{"compound": "FeB-type ThSi", "system": "lanthanum substitutional on thorium (La_{Th}), 1/16 substitution", "method": "DFT (r2SCAN)", "density of states within about 0.4 eV of the Fermi energy [states/eV per atom]": 0.672}
{"compound": "Al2NP", "space_group": "R3m", "system": "(11-20) surface, 6.9 Å film", "method": "DFT-PBEsol", "average distance from each atom to its closest neighbor [angstrom]": 1.976, "slab thickness d between the centres of the outermost atoms [angstrom]": 6.335, "min. internuclear distance [angstrom]": 1.826}
{"compound": "GaInSe2", "space_group": "#186", "system": "2D form, 3 monolayers", "method": "LDA+SOC", "remark": "doubtful", "electron affinity χ [eV]": 5.27}
{"compound": "(100)-oriented GeSi5 surface", "space_group": "#119", "system": "slab thickness 5.9 Å, H-passivated", "method": "BLYP", "ionisation energy [eV]": 4.60}
{"compound": "(101)-oriented GaNaTe2 surface", "space_group": "#140", "system": "slab thickness = 10.4 Å", "method": "DFT-PBEsol", "average distance from each atom to its closest neighbor [angstrom]": 2.744, "slab thickness d between the centres of the outermost atoms [angstrom]": 8.996, "min. internuclear distance [angstrom]": 2.468}
{"compound": "(11-20)-oriented ZnMgTe2 surface", "space_group": "#160", "system": "slab thickness = 8.8 Å", "method": "DFT (LDA)", "ionisation energy [eV]": 5.70}
{"compound": "Cu2InAlO4", "space_group": "C2/m", "system": "(010) surface, 6.2 Å film", "method": "DFT-PBE", "electron affinity χ [eV]": 4.33}
{"compound": "diamond (C)", "expt.": "band gap = 5.5 eV (diamond, 298 K)", "method": "GLLB-SC", "theoretical energy band gap [eV]": 5.36}
{"compound": "(11-20)-oriented MgGaAlO4 surface", "space_group": "#160", "system": "slab thickness = 6.3 Å", "method": "DFT (LDA)", "remark": "doubtful: it includes the strain energy of another functional's geometry", "surface energy γ [J/m2]": 1.36}
{"compound": "AgCrSeTe", "space_group": "R3m", "system": "(11-20) surface, 5.6 Å film", "method": "PET-OMat-S (machine-learned potential)", "surface energy γ [J/m2]": 0.38}
{"compound": "PbSb2O3S3", "space_group": "#8", "system": "neutral vacant antimony site (Va_{Sb}), 27 atoms per supercell, pure elements as reference", "method": "DFT-PBEsol", "E_f [eV]": 4.16}
{"compound": "scheelite-type ReAgO4", "system": "neutral vacant silver site (Va_{Ag}), 48-atom supercell", "method": "DFT-PBEsol", "theoretical largest energy gap near the Fermi level [eV]": 2.234, "theoretical electronic gap between occupied and empty levels [eV]": 0.000}
{"compound": "Pt3Ti", "space_group": "#65", "system": "zirconium substitutional on titanium (Zr_{Ti}), doped with 12.5% zirconium and biaxially strained by -0.5% in the (110) plane", "method": "DFT-PBEsol", "density of states within about 0.4 eV of the Fermi energy [states/eV per atom]": 0.515}
{"compound": "Mg2SO", "space_group": "#123", "method": "HSEsol", "theoretical energy band gap [eV]": 4.46}
{"compound": "Co2FeSi6", "space_group": "#164", "method": "PET-OMat-S (machine-learned potential)", "remark": "without LO-TO splitting", "highest optical phonon frequency at Γ [cm⁻¹]": 356}
{"compound": "Ga3AsN2", "space_group": "#36", "system": "neutral interstitial gallium (Ga_{i}), 36 atoms per supercell, pure elements as reference", "method": "WC", "remark": "doubtful: it includes the strain energy of another functional's geometry", "E_f [eV]": 5.50}
{"compound": "(11-20)-oriented CuPt-ordered Ga2PAs surface", "system": "slab thickness = 7.8 Å", "method": "DFT-PBEsol", "surface energy γ [J/m2]": 0.75}
{"compound": "(11-20)-oriented SnGe3 surface", "space_group": "#160", "system": "slab thickness 4.2 Å, H-passivated", "method": "DFT-PBE", "theoretical energy band gap [eV]": 1.54}
{"compound": "GeSiO4", "space_group": "Cmmm", "system": "(010) surface, 9.2 Å film", "method": "HSE06@PBE", "theoretical smallest valence-to-conduction band gap at the same k-point [eV]": 3.925}
{"compound": "rocksalt LaTe", "expt.": "formation enthalpy = -279.2 kJ/mol, or -1.447 eV/atom (298 K, Knudsen effusion mass spectrometry)", "method": "PBE+D3(BJ)", "ΔEf [eV/atom]": -1.61}
{"compound": "SnCu2Mg", "space_group": "#194", "method": "DFT-PBE", "lattice parameter a [angstrom]": 4.497, "cell length c [angstrom]": 7.757}
{"compound": "SnSi2CGe2", "space_group": "Imm2", "method": "PET-OMat-S (machine-learned potential)", "Hill-averaged shear modulus GH [GPa]": 41.10, "E_VRH [GPa]": 105.4}
{"compound": "(110)-oriented Pb2SSe surface", "space_group": "#123", "system": "slab thickness = 12.0 Å", "method": "DFT-PBEsol", "ionisation energy [eV]": 4.42}
{"compound": "rock-salt HfC", "space_group": "Fm-3m", "system": "(110) surface, 6.5 Å film", "method": "LDA (VWN)", "density of states within about 0.2 eV of the Fermi energy [states/eV per atom]": 0.261}
{"compound": "GeSi11", "space_group": "#115", "method": "DFT-PBE", "bulk modulus B0 [GPa]": 87}
{"compound": "SnPb4Se4Te", "space_group": "#8", "system": "neutral vacant lead site (Va_{Pb}) (site 1 of 4), 30-atom supercell", "method": "DFT-PBEsol", "average nearest-neighbor outward relaxation at the defect site [angstrom]": 0.047, "largest displacement of a host atom [angstrom]": 0.203}
{"compound": "TaW", "space_group": "Pm-3m", "system": "(110) surface, 11.5 Å film", "method": "PET-OMat-S (machine-learned potential)", "surface energy γ [J/m2]": 2.79}
{"compound": "Pb2Zn3SiCl18", "system": "2D form", "method": "DFT (LDA)", "remark": "doubtful: the cell and its end members may not have kept one structure", "ΔE_mix vs. isostructural 2D ZnPbCl6 and 2D ZnSiCl6 [meV/atom]": 0.271}
{"compound": "(010)-oriented NbTa surface", "space_group": "#65", "system": "slab thickness = 18.5 Å", "method": "DFT (r2SCAN)", "density of states within about 0.2 eV of the Fermi energy [states/eV per atom]": 1.292}
{"compound": "(001)-oriented tetragonal NbLaO4 surface", "system": "slab thickness = 11.7 Å", "method": "DFT-PBE", "electron affinity χ [eV]": 3.01}
{"compound": "Hg4MgTe5", "space_group": "#119", "method": "PET-MAD-S 1.6 (machine-learned potential)", "ΔEf [eV/atom]": -0.39}
{"compound": "karrooite (Ti2MgO5)", "space_group": "#63", "system": "(001) slab, slab thickness = 15.0 Å", "method": "DFT-PBEsol", "ionisation energy [eV]": 6.13}